* Ag2SbBS4 in Pmn21, No. 31, (100) surface plane, top layer a half-occupied layer of Ag, then S, SbBS2, S, 2 Ag and S: DFT (r2SCAN) outer atoms move out from slab middle (Ag) -1.10 Å